Computed values

formula  symmetry  case  method  result
MnP-type PtGe  Pnma  +1% biaxial strain in the (001) plane  PBEsol  maximum first-shell bond length around germanium 2.682 angstrom; strain perpendicular to the (001) plane -1.103 %
NiPdGeSi  Pm, monoclinic  P = 6 GPa  r2SCAN  maximum first-shell bond length around germanium 2.764 angstrom; volume change -3.476 %